Computed values

At the HSE06 hybrid DFT level, a sheet of Pt4TeS3Se4 (remark: doubtful) shows an IP of 6.28 eV.